Computed values

r²SCAN run on Ga2Co4Mn2C, (101) thin film, about 8 Å thick (on the ordered crystal's own axes), with Fe for the outermost Co finished: total magnetic moment per atom = 1.5 μ_B/atom
PBEsol+D3(BJ) run on Ba2GeAs2 (space group P21/c) finished: volume = 29 Å³ per atom
r²SCAN run on tetragonal Ta4N5(1 0 0) surface (space group I4/m, no. 87), 6.8 Å film finished: mean nearest-neighbor separation = 2.018 Å, film thickness measured between the outermost atomic centers = 6.075 Å, shortest interatomic distance = 1.935 Å
WC run on tetragonal Mn5Nb4Ta(1 0 1) surface (space group P4/mmm, no. 123), 5.9 Å film finished: vacuum work function = 3.4 eV
GGA-PBEsol run on rhombohedral NbTaHf2C4 (space group R-3m, no. 166) (remark: doubtful: the average over energy may be far from the value at the Fermi level itself, and can even change the other way) finished: DOS within ~0.4 eV of E_F = 0.284 states/eV per atom
r²SCAN run on epsilon-FeSi, Ir replacing Si (Ir_Si), 25% Ir finished: theoretical highest occupied to lowest unoccupied eigenvalue gap = 0.000 eV
HISS run on tetragonal SnIn2Mg9 (space group P4/mmm, no. 123) finished: DOS within ~0.4 eV of E_F = 0.322 states/eV per atom
HSE run on Rh3CuAl2 (space group P4/mmm), neutral Rh vacancy (8-fold site), 24-atom cell, from the pure elements (remark: doubtful: it includes the strain energy of another functional's geometry) finished: energy of formation = 1.8 eV
GGA-PBEsol run on rhombohedral Zn4Cd3O7 (space group R3m, no. 160), neutral vacancy on the Cd sublattice (V_Cd) (site 2 of 3), 42-atom cell (remark: doubtful: the moment doesn't fit the electron count, so bands are partly filled on this k-mesh) finished: net spin magnetization integrated over the cell = 1.408 μ_B, highest spin magnetic moment among all atomic sites = 0.380 μ_B
HSE12s run on 2H-NbS2, I replacing S (I_S), 1 in 16 (remark: doubtful: the cells may differ in a second way, such as a distortion that only some of them made, so their differences needn't come from the stated change) finished: DOS within ~0.4 eV of E_F = 0.427 states/eV per atom
LDA run on rhombohedral NbLiSe3 (space group R-3, no. 148) (remark: doubtful: it includes the strain energy of another functional's geometry) finished: enthalpy of formation = -0.8 eV per atom
r²SCAN run on Sr2Ga3 (space group Cmcm) finished: volume = 28 Å³ per atom
r²SCAN run on monoclinic Sc5GeS5 (space group C2/m, no. 12) finished: DOS within ~0.4 eV of E_F = 0.222 states/eV per atom
r²SCAN run on tetragonal PdY5Te4(1 0 0) surface (space group I4/m, no. 87), 9.5 Å film finished: γ_surf = 0.9 J/m²
r²SCAN run on rhombohedral SnLa2MgO6(11-20) surface (space group R-3, no. 148), 8.5 Å film finished: γ_surf = 1.2 J/m²
GGA-PBEsol run on monoclinic BaLi2SiSTe3 (space group Cm, no. 8) finished: volumetric mass density = 4.371 g cm⁻³, mean nearest-neighbor separation = 2.519 Å, lattice parameter a = 8.610 Å, lattice constant b = 10.44 Å, cell length c = 6.518 Å, interaxial angle β in the conventional cell = 129.6 °
SOGGA run on tetragonal RhCaAsF (space group P4/nmm, no. 129) finished: theoretical band gap E_g = 0.0 eV
SevenNet-l3i5 (machine-learned potential) run on trigonal Pd2TeSe6 (space group P-31m, no. 162) (remark: without LO-TO splitting) finished: highest Γ-point phonon frequency = 177 cm^-1
HSEsol run on tetragonal Sc4As2PSe (space group P4/mmm, no. 123) finished: DOS within ~0.4 eV of E_F = 0.183 states/eV per atom, shear modulus (VRH average) = 69.75 GPa, VRH Young's modulus = 170.4 GPa, formation energy referenced to the Pm-3m phases of Sc4As3Se and Sc4P3Se = 5.990 meV atom⁻¹, Poisson's ratio from the Hill-averaged bulk and shear moduli = 0.222, polycrystalline longitudinal elastic wave velocity v_l = 6.427 km s⁻¹
r²SCAN+SOC run on tetragonal Pd4Sr2PAs3 (space group P-4m2, no. 115), Si replacing As (Si_As) (5-fold site), 1 in 12 finished: DOS within ~0.4 eV of E_F = 0.455 states/eV per atom
r²SCAN+SOC run on In2Al3As3Sb2 (space group Imm2), Sn substituting for Sb (next to 4 Al), 1 in 10 (remark: doubtful: it includes the strain energy of another functional's geometry) finished: ΔE_sub = 1.5 eV
HSE run on tetragonal FeCa4O5(1 0 0) surface (space group I4/m, no. 87), 14.7 Å film finished: VBM depth below vacuum = 3.0 eV
PBEsol+U run on rhombohedral GaLaO3 (space group R-3c, no. 167), Gd replacing La (Gd_La), 1 in 8 finished: net spin magnetization integrated over the cell = 7 μ_B, highest spin magnetic moment among all atomic sites = 6.857 μ_B
rev-vdW-DF2 run on monoclinic TiSiNbGe3 (space group C2, no. 5) finished: DOS within ~0.2 eV of E_F = 0.331 states/eV per atom